HISS predicts that a carbon substitutional paired with a platinum substitutional in Si-I (N↑ − N↓ equivalent to 0 μB at q = 0 and 1 μB at q = -1) (remark: from an extrapolated curve; such barriers missed their lab check, and real ones can be far lower) has a classical e⁻ capture barrier (CCD curve crossing, q_initial = 0) of 0.07 eV.
HSE06 gives nitrogen replacing oxygen paired with sodium replacing zinc in B4 ZnO (charge +2, spin 1, about C1 symmetry, nucleus: Zn with 3 O at 1.93 Å and 1 N at 2.08 Å, 2.08 Å from the atom with the most spin) (remark: the isotropic part lacks core polarization) a zinc-67 hyperfine interaction along the principal axis of weakest coupling of 3.08 MHz, a ⁶⁷Zn principal hyperfine coupling constant (intermediate in magnitude) of 3.83 MHz and a zinc-67 hyperfine interaction along the principal axis of strongest coupling of 13.3 MHz.
HSE06 predicts that a Ga atom (bonded to 1 O at 1.85 Å and 2 As at 2.35 to 2.40 Å; 0.0 Å from the defect's centre; 1.1 Å into the GaAs from the interface) at a Ga dangling bond (backed by two As and one O) (charge +1; 1.1 Å into the GaAs from the interface) in a stack of Al2O3 on Ga-terminated GaAs(001) (remark: one small model of the interface) has an IAO partial charge on Ga in the ground state of 0.59 e.
HSE06 predicts that arsenic replacing silicon paired with gallium replacing silicon in quartz (SiO2) [P3221, No. 154] (charge +1, spin 1/2, about C1 symmetry, nucleus: O with 2 Si at 1.59 to 1.64 Å, 2.54 Å from the atom with the most spin) (remark: HSE06, which gave the structure, may spread the hole too far) has an oxygen-17 hyperfine interaction tensor eigenvalue closest to zero of 7.88 MHz, a principal component of A(¹⁷O) with the second-largest magnitude of 8.11 MHz, a ¹⁷O A-tensor eigenvalue of largest magnitude of -24.2 MHz and a core correction A_1c to the ¹⁷O Fermi-contact hyperfine coupling of 8.74 MHz.